Q: What does GGA-PBEsol give for Be3Cd2Zn2S7 [R3m]?
A: The long-wavelength index of refraction (isotropic average) is 2.435.

Task: estimate the GGA-PBEsol result for ZnAlPSe [R3m, rhombohedral].
Answer: C13 42.50 GPa, C33 143.1 GPa, C44 32.65 GPa, Hill-averaged Poisson ratio 0.288, polycrystalline longitudinal elastic wave velocity v_l 5.638 km s⁻¹ and shear sound speed (polycrystalline) 3.076 km s⁻¹